r²SCAN predicts that cubic In2O3 (Ia-3) doped with 1.9×10²¹ cm⁻³ Pb (6.25% of the In sites) (periodic array of neutral dopants, site beside 6 O, at the undoped r2SCAN lattice, site symmetry 2, no spin-orbit coupling) (remark: not checked against measurements; another form is close in energy, and other methods may prefer it; its carriers are neither clearly free nor bound) has a mean energy of the majority-spin Pb s level in the conduction band (above the valence band edge) of 2.34 eV, a bottom of the majority-spin Pb s level in the conduction band (above the valence band edge) of 2.14 eV, a top of the majority-spin Pb s level in the conduction band (above the valence band edge) of 2.44 eV, a filling of the majority-spin Pb s level in the conduction band of 49 % and a share on Pb of the majority-spin Pb s level in the conduction band of 32 %.